Ga substituting for Zn in HfZrZn4 (space group F-43m) (1 in 16) was studied in DFT-LDA, where its DOS near E_F (about ±0.4 eV) equals 0.931 states/eV per atom.
A neutral Sb vacancy (next to 2 Ga and 2 In) in In4Ga2As3Sb3 (space group Pm) (24-atom cell) was studied in r2SCAN meta-GGA, where its DOS near E_F (about ±0.4 eV) equals 0.181 states/eV per atom.
Within r2SCAN meta-GGA, the point defect Nb_Hf in orthorhombic HfNiP (space group Pnma) (site fraction 1/8) is found to have a DOS near E_F (about ±0.4 eV) of 0.460 states/eV per atom.
The point defect K_Li in cubic Rb2LiCdF6 (space group Fm-3m) (site fraction 1/4) was studied in DFT (PBEsol), where its DOS near E_F (about ±0.4 eV) equals 0.607 states/eV per atom.
Within r2SCAN meta-GGA, the point defect Pb_Nb in Z phase (NbCrN) (site fraction 1/8) is found to have a DOS near E_F (about ±0.4 eV) of 0.432 states/eV per atom.
tetragonal IrNi3CuAl5 (space group P4mm) was studied in r2SCAN meta-GGA, where its DOS near E_F (about ±0.4 eV) equals 0.319 states/eV per atom.
Within r2SCAN meta-GGA, orthorhombic Co2HfSiGe (space group Cmcm) is found to have a DOS near E_F (about ±0.4 eV) of 0.537 states/eV per atom and a mixing energy relative to Co2HfSi2 and Co2HfGe2 in the I4/mmm structure of 1.226 meV/atom.
The point defect Se_In (q = 0) in monoclinic Ta2InSe2S2 (space group Cm) (35-site supercell) was studied in r2SCAN meta-GGA, where its DOS near E_F (about ±0.4 eV) equals 0.419 states/eV per atom.